Computed values

Task: estimate the r2SCAN+rVV10 result for the initially bare bixbyite Y2O3(111) surface at an adsorbed HBr coverage of 3.1 nm⁻² (lateral cell area of 1.94 nm²) (remark: a rebuilt layer, which a real surface needn't reach; from a provisional projection).
Answer: mean Br-Y ICOHP for added Br bonded to 3 Y -2.02 eV and mean ICOBI per Br–Y bond, added Br with 3 Y neighbors 0.32